DFT results

In2Al2AsSb3(11-20) (space group P3m1, trigonal), 4.4 Å thick film; DFT-r2SCAN; calculated band gap 1.8 eV
Nb12Cu3Pb (space group Fm-3); HSEsol; calculated band gap 0.0 eV
Ca3Cu4Ga4 (space group I-43m), (100) surface, 11.2 Å film; vdW-DF3-opt1; calculated band gap 0.0 eV
Y5ScAsS5 (space group P1, triclinic); DFT-HSE06; calculated band gap 0.0 eV
AlNbCN (space group P3m1), (11-20) surface, 8.1 Å film; DFT-HSE06; calculated band gap 0.0 eV
lanthanum rhodium phosphide (LaRhP) (space group I41md, tetragonal), (110) facet, 4.3 Å thick film; DFT-HSE06; calculated band gap 0.0 eV [experiment: bulk LaRhP (I41md): band gap 0 eV (a metal, no gap)]
Ca4YSe5 (space group I4/m), (110) surface, 13.0 Å film; DFT-HSE06; calculated band gap 0.0 eV
RuIn3 (space group P42/mnm), (100) surface, 17.5 Å film; HSE12s; calculated band gap 0.0 eV
CoPSe (cobalt phosphoselenide) (space group P21/c, monoclinic), (100) facet, 16.6 Å thick film; DFT-HSE06; calculated band gap 0.9 eV
SrPtAl6 (space group P4/mmm); DFT-PBEsol; calculated band gap 0.0 eV
Zr2TaSe5Te (space group Cm, monoclinic), two-dimensional (2D) nanosheet, 1 ML; rVV10; calculated band gap 0.0 eV
CaSb2O4 (space group C2/m, monoclinic); DFT-HSE06; calculated band gap 3.2 eV